hybrid DFT (HSE06) predicts that a neutral vacant tin site (next to 3 Pd and 6 Pt) in trigonal PdPtSn in P31m, no. 157 (27-atom supercell, elemental reference states) (remark: doubtful: it includes the strain energy of another functional's geometry) has a formation energy of 3.2 eV.